With rSCAN, we obtain for tetragonal K<sub>2</sub>TaSbO<sub>6</sub> (#123) (remark: doubtful) a directional harmonic mean hole mass ⟨1/m<sub>h</sub>*⟩⁻¹ of 1.223 m₀.
Calculations on shandite-type Ni<sub>3</sub>Sn<sub>2</sub>S<sub>2</sub> (#166) (at a pressure of 20 GPa) with LAK yield a DOS near E<sub>F</sub> (about ±0.2 eV) of 0.347 states/eV per atom.